{"formula": "BaLaBiO4", "sg": "#74", "xc": "r2SCAN shifted to the HSE06 gap with spin–orbit coupling", "refractive index n (λ → ∞)": 2.15, "high-frequency dielectric constant ε∞": 4.61, "real refractive index (589 nm)": 2.25, "double refraction at long wavelengths": 0.048, "birefringence Δn at 589 nm": 0.059, "Abbe value": 14}
{"formula": "Ra2PbCeO6", "sg": "#148", "xc": "r2SCAN shifted to the HSE06 gap", "refractive index n (λ → ∞)": 2.13, "high-frequency dielectric constant ε∞": 4.56, "real refractive index (589 nm)": 2.21, "double refraction at long wavelengths": 0.006, "birefringence Δn at 589 nm": 0.006, "Abbe value": 20}
{"formula": "KBiCl4", "sg": "#15", "xc": "r2SCAN shifted to the HSE06 gap with spin–orbit coupling", "refractive index n (λ → ∞)": 1.87, "high-frequency dielectric constant ε∞": 3.48, "real refractive index (589 nm)": 1.94, "double refraction at long wavelengths": 0.050, "birefringence Δn at 589 nm": 0.051, "Abbe value": 14}
{"formula": "Cu3(TeO3)2Br2", "sg": "#12", "xc": "r2SCAN+rVV10 shifted to the HSE06 gap", "refractive index n (λ → ∞)": 2.09, "high-frequency dielectric constant ε∞": 4.39, "real refractive index (589 nm)": 2.19, "double refraction at long wavelengths": 0.352, "birefringence Δn at 589 nm": 0.433, "Abbe value": 14}
{"formula": "ZnIn2Se3S", "sg": "#1", "xc": "r2SCAN+rVV10 shifted to the HSE06 gap", "refractive index n (λ → ∞)": 2.55, "high-frequency dielectric constant ε∞": 6.50, "real refractive index (589 nm)": 2.87, "double refraction at long wavelengths": 0.050, "birefringence Δn at 589 nm": 0.157, "lowest photon energy with direct absorption coefficient α_dir ≥ 1 μm⁻¹ [eV]": 2.11}
{"formula": "CoCrV4O12", "sg": "#1", "xc": "r2SCAN+U shifted to the HSE06 gap", "refractive index n (λ → ∞)": 2.23, "high-frequency dielectric constant ε∞": 4.97, "real refractive index (589 nm)": 2.38, "double refraction at long wavelengths": 0.165, "birefringence Δn at 589 nm": 0.366, "lowest photon energy with direct absorption coefficient α_dir ≥ 1 μm⁻¹ [eV]": 1.65}
{"formula": "C16H17N5O2", "sg": "Cc", "xc": "r2SCAN+rVV10 shifted to the HSE06 gap", "refractive index n (λ → ∞)": 1.81, "high-frequency dielectric constant ε∞": 3.26, "real refractive index (589 nm)": 1.88, "double refraction at long wavelengths": 0.229, "birefringence Δn at 589 nm": 0.287, "Abbe value": 13}
{"formula": "Fr3Cd2Cl7", "sg": "#139", "xc": "r2SCAN+rVV10 shifted to the HSE06 gap", "refractive index n (λ → ∞)": 1.76, "high-frequency dielectric constant ε∞": 3.11, "real refractive index (589 nm)": 1.80, "double refraction at long wavelengths": 0.006, "birefringence Δn at 589 nm": 0.006, "Abbe value": 36}